Simulation summary

MgSi in P2₁/m
functional: r2SCAN meta-GGA
enthalpy of formation: -0.03 eV per atom

Ga3Al10O17 in Cm
functional: r2SCAN meta-GGA
calculated density: 3.96 g/cm^3
formation energy with respect to competing phases: 98 meV per atom
atomization energy per atom: 5.98 eV per atom
total DOS at the Fermi energy: 0.02 per eV per atom

HfNi₃O₅ in P2₁/c
functional: r2SCAN+U
total magnetic moment per atom: 0.00 μB/atom

scandium(III) telluride (Sc₂Te₃) in P2₁/m
functional: r2SCAN+rVV10
calculated density: 5.23 g/cm^3
atomization energy per atom: 4.60 eV per atom
experiment: Sc2Te3 (phase not stated): density = 5.29 g/cm³, cohesive energy = 4.38 eV per atom (heats of formation)

AlB₃MnO₇ in C2/m
functional: r2SCAN+U
remark: the magnetic order is undecided
total magnetic moment per atom: 0.00 μB/atom

K₁₁O₁₆P₄Rb₃Se₃ in P1
functional: r2SCAN meta-GGA
calculated density: 3.10 g/cm^3
formation energy with respect to competing phases: 26 meV per atom
atomization energy per atom: 4.28 eV per atom

LaPd₆Si₃ in P2₁/m
functional: r2SCAN meta-GGA
enthalpy of formation: -0.79 eV per atom

BiFO₆P₂ in P2₁
functional: r2SCAN+rVV10
calculated density: 4.48 g/cm^3
formation energy with respect to competing phases: 50 meV per atom
atomization energy per atom: 4.98 eV per atom

Ti3VO8 in C222
functional: r2SCAN+U
remark: the magnetic order is undecided
total magnetic moment per atom: 0.08 μB/atom

O₅RuTi₂ in Pmmm
functional: r2SCAN+U
enthalpy of formation: -2.44 eV per atom

FeO₃Rh in R3m
functional: r2SCAN+U, by a search for non-collinear orders
total magnetization from a noncollinear calculation: 0.00 μB per formula unit

C₂Co₂LuY in P4₂/mcm, (111) face
functional: r2SCAN meta-GGA
work function φ: 3.07 eV